| Crystal | Space group | Method | Result |
|---|---|---|---|
| LaAsP₄ | #11 | r²SCAN | average partial charge on lanthanum by Bader partitioning 1.78 e; average partial charge on arsenic by Bader partitioning -0.37 e; average partial charge on phosphorus by Bader partitioning -0.35 e |
| Rb₂KVF₆ | #12 | r2SCAN+U | electron density-of-states effective mass 14 m0; effective density of states at the conduction band edge at room temperature 1.4e+21 cm^-3; CB1–CB2 separation within the CBM spin channel 2.16 eV; energy of the opposite-spin conduction band minimum above the CBM 1.24 eV; m*_DOS,h 23 m0; effective density of states in the valence band at room temperature 2.8e+21 cm^-3 |
| CsBeMnSe₃ | #63 | r2SCAN+rVV10 | mean Bader atomic volume of cesium 35.7 Å3; mean Bader atomic volume of beryllium 2.3 Å3; mean Bader atomic volume of manganese 11.2 Å3; mean Bader atomic volume of selenium 33.5 Å3 |
| MgPd3Au3 | P63/m | r²SCAN | Drude plasma energy ħΩ_p 4.65 eV; √⟨v_F²⟩ 6.19 ×10⁵ m/s; λ × ρ0 16.5 ×10⁻¹⁶ Ω m²; lowest Drude plasma frequency 3.88 eV; max. plasma freq. 5.90 eV; ρ0λ along the best axis 11.9 ×10⁻¹⁶ Ω m² |
| GaCr5S8 | Cm | HSE | computed VBM–CBM gap 2.05 eV |
| monoclinic Pr₂SiO₄Te | - | r²SCAN | second-order elastic constant C44 44.2 GPa; second-order elastic constant C55 29.9 GPa; second-order elastic constant C66 33.8 GPa; second-order elastic constant C15 13.5 GPa; second-order elastic constant C25 3.7 GPa; second-order elastic constant C35 13.1 GPa |
| BaLa₃In₂ | #6 | r²SCAN | average volume per atom 35.0 Å^3/atom |
| Na8CeSi6O18 | R-3m | r2SCAN shifted to the HSE06 gap | direct absorption onset at α = 1 μm⁻¹ 4.10 eV; computed absorption onset relative to the band gap 0.16 eV; direct absorption onset at α = 10 μm⁻¹ 4.68 eV; linear absorption coefficient (direct transitions, 589 nm) 0.00 per μm; maximum theoretical PV efficiency for a 0.5-micrometer-thick absorber (direct absorption only) 0.0 % |
| La₂O₂(O₂) | #71 | r²SCAN | first-neighbor distance r(O–O) 1.49 Å; distance between the nearest lanthanum and oxygen atoms 2.37 Å |
| HfZr4Co5 | P4/mmm | r²SCAN | shear modulus μ 70.7 GPa; Young's modulus 181 GPa; ν 0.28; density 8.49 g/cm^3; bulk modulus 137 GPa; universal anisotropy index A^U 0.01 |
| AgSb₂TeSe₃ | #166 | r2SCAN+rVV10 | average partial charge on silver by Bader partitioning 0.33 e; average partial charge on antimony by Bader partitioning 0.97 e; average partial charge on tellurium by Bader partitioning -0.30 e; average partial charge on selenium by Bader partitioning -0.65 e |
| Cs2K3CuAs2 | P63/mmc | r2SCAN+rVV10 shifted to the HSE06 gap | long-wavelength refractive index 2.49; optical permittivity ε_opt 6.22; n(589 nm) 2.59; birefringence in the long-wavelength limit 0.482; 589 nm birefringence 0.001; direct absorption onset at α = 1 μm⁻¹ 1.49 eV |